Simulation summary

Crystal; Symmetry; System; Method; Result
Sc₂Zn₃Ge; Pmc2₁, no. 26; -; r²SCAN; "calculated density 5.76 g/cm^3; energy above the lowest-energy combination of other phases 29 meV atom⁻¹; E_coh 3.27 eV per atom; electronic density of states at the Fermi level N(E_F) 0.17 per eV per atom"
ScVGe; I4/mmm, no. 139; -; r2SCAN+rVV10; "calculated density 5.32 g/cm^3; energy above the lowest-energy combination of other phases -11 meV atom⁻¹; E_coh 5.12 eV per atom; electronic density of states at the Fermi level N(E_F) 0.50 per eV per atom"
Sr₈Y₃Cu₈ScNb₄O₃₂; P1, no. 1; -; r2SCAN+U; "calculated density 5.78 g/cm^3; energy above the lowest-energy combination of other phases 36 meV atom⁻¹"
Sr₃Pt₂Zn; Pnma, no. 62; -; r²SCAN; "G 19 GPa; modulus of elasticity 50 GPa"
Ruddlesden–Popper Ba₃Zr₂O₇; -; -; HSE; E_form -3.29 eV per atom
wolframite-type MgMoO₄; -; -; r2SCAN+U; "calculated density 4.69 g/cm^3; energy above the lowest-energy combination of other phases -45 meV atom⁻¹"
Y₂InSe; Cmcm, no. 63; neutral indium vacancy (VIn), indium chemical potential at its upper limit; r2SCAN+rVV10; ΔE_f 2.19 eV
Hf₂Te; C2/m, no. 12; -; r2SCAN+rVV10; "G 44 GPa; modulus of elasticity 113 GPa"
MgCd₄Se₅; P3m1, no. 156; -; the study of doping limits (r2SCAN, against HSE06's band edges); depth of the n-type pinning level below the bottom of the conduction band -0.77 eV
Ga₄As₃P; P-43m, no. 215; -; r2SCAN+rVV10; "calculated density 5.08 g/cm^3; energy above the lowest-energy combination of other phases 6 meV atom⁻¹; E_coh 3.56 eV per atom"
Sb₃AsS₆; Pmc2₁, no. 26; -; HSE; calculated VBM–CBM gap 1.45 eV
LaMgAl₁₁O₁₉; P6₃mc, no. 186; -; HSE; E_form -3.19 eV per atom